First-principles data

Calculations on a tetragonal SnScSr(100) slab (space group #129) (slab thickness = 7.2 Å) with HSE06 yield a work function Φ of 3.13 eV.

With r²SCAN, we obtain for a (11-20)-oriented film of Ge4C (≈7-Å-thick layer, film plane {110} in the underlying cubic frame, outermost Ge exchanged for Sn) a work function Φ of 4.41 eV.

With r²SCAN+SOC, we obtain for a trigonal TaHf2C2N(11-20) slab (space group #156) (slab thickness = 9.6 Å) a work function Φ of 3.35 eV.

Calculations on a hexagonal Au3Pd3Mg(0001) slab (space group #176) (slab thickness = 9.3 Å) with r²SCAN+D3(BJ)-ATM (remark: doubtful) yield a work function Φ of 4.96 eV.

Calculations on the (010) surface of Ni2Zr3Ge4 (space group C2/m) (6.0 Å film) with HSE06 yield a work function Φ of 4.31 eV.

With GGA-PBEsol, we obtain for a (11-20)-oriented film of ordered Hf0.75Ti0.25P (thickness ≈ 7 Å, Sb substituted for the outermost P) a work function Φ of 4.32 eV.

With rev-vdW-DF2, we obtain for an orthorhombic AuPtCa2(010) slab (space group #38) (slab thickness = 5.8 Å) a work function Φ of 3.33 eV.

Calculations on a (110) film of SnAs (about 12 Å thick, with Al for the outermost Sn) with r²SCAN yield a work function Φ of 4.59 eV.

With rVV10, we obtain for a (110)-oriented film of W5As4 (thickness ≈ 14 Å, Bi substituted for the outermost As) a work function Φ of 4.16 eV.

With LDA, we obtain for a tetragonal PdPt2Ti2(100) slab (space group #127) (slab thickness = 10.9 Å) a work function Φ of 4.27 eV.

With LDA, we obtain for a (10-10) film of Ti6Bi2P (about 12 Å thick (on the ordered crystal's own axes), with Sc for the outermost Ti) (remark: doubtful) a work function Φ of 3.36 eV.

Calculations on a tetragonal ScY4S4(110) slab (space group #87) (slab thickness = 11.9 Å) with TASK yield a work function Φ of 1.84 eV.

Calculations on a monoclinic Sc5GeTe5(100) slab (space group #12) (slab thickness = 6.0 Å) with HSE06 yield a work function Φ of 4.09 eV.

Calculations on the (100) surface of YGa4 (space group Imma) (8.8 Å film) with GGA-PBEsol yield a work function Φ of 3.99 eV.

With HSEsol+SOC, we obtain for a trigonal Mo5Ta(10-10) slab (space group #164) (slab thickness = 3.9 Å) a work function Φ of 4.20 eV.

With MS-PBEl, we obtain for a trigonal Ru2Mo3Nb4(0001) slab (space group #164) (slab thickness = 8.2 Å) a work function Φ of 3.87 eV.